| compound | system | method | remark | highest filled level relative to the vacuum (on the atom's side) [eV] | lowest empty level relative to the vacuum (on the atom's side) [eV] |
|---|---|---|---|---|---|
| single Ag atom on suspended pristine single-layer 1H-WSe$_2$, 4% biaxial tension applied | where it lands, in a periodic sheet of 81 atoms | r2SCAN+rVV10 | - | -4.32 | -4.25 |
| one Y atom on free-standing monolayer 1H-MoS2 with Re in place of one Mo | where it lands, in a periodic sheet of 81 atoms | HSE06+rVV10 on r2SCAN+rVV10 geometries | - | -4.47 | -3.54 |
| Zr/1H-WS$_2$ free-standing monolayer with two adjacent top-face S monovacancies (one Zr atom) | where it lands from above, in a periodic sheet of 79 atoms | HSE06+rVV10 on r2SCAN+rVV10 geometries | - | -5.61 | -4.03 |
| one Cd atom on free-standing monolayer 1T-PtSe2 with one Pt vacancy | where it lands from above, in a periodic sheet of 47 atoms | HSE06+rVV10 on r2SCAN+rVV10 geometries | - | -5.29 | -4.28 |
| single Sr atom on freestanding 1T-HfS$_2$ monolayer with two S vacancies at nearest sites on opposite faces | where it lands, in a periodic sheet of 46 atoms | HSE06+rVV10 on r2SCAN+rVV10 geometries | the spin state depends on the k-mesh | -3.96 | -3.68 |
| one In atom on free-standing monolayer h-BN with a single B vacancy, at 4% biaxial tension | where it lands, in a periodic sheet of 71 atoms | HSE06+rVV10 on r2SCAN+rVV10 geometries | - | -6.36 | -2.97 |
| lone titanium atom on a free-standing one-layer 1H-MoTe$_2$ membrane with one missing Te atom in the top face | where it lands from above, in a periodic sheet of 62 atoms | r2SCAN+rVV10 | - | -4.84 | -3.80 |
| one Zr atom on free-standing monolayer 1T-HfSe2 with two Se vacancies, one in each face and as close as they can be | where it lands, in a periodic sheet of 46 atoms | HSE06+rVV10 on r2SCAN+rVV10 geometries | the spin state depends on the k-mesh | -4.62 | -4.31 |
| individual Pb atom on a free-standing 1H-MoSe$_2$ membrane with a defect cut from its upper face by removing one Mo and three Se atoms bonded to it | where it lands from above, in a periodic sheet of 77 atoms | HSE06+rVV10 on r2SCAN+rVV10 geometries | - | -5.26 | -4.47 |
| single Sr atom on freestanding 1H-MoSe$_2$ monolayer with an Se divacancy formed by removing the top and bottom Se atoms of one column | where it lands, in a periodic sheet of 79 atoms | HSE06+rVV10 on r2SCAN+rVV10 geometries | - | -4.60 | -3.38 |